DFT results

Compound; Space group; Functional; Volumetric mass density [g cm⁻³]; ΔE vs. competing phases [meV/atom]; Cohesive energy (E_coh) [eV/atom]; Electronic density of states at the Fermi level N(EF) [per eV per atom]
CaPt2P2; #139; r²SCAN; 9.66; 242; 4.87; 0.35
Zr2NCl2; P-3m1; r²SCAN+rVV10; 4.97; -3; 5.89; 0.23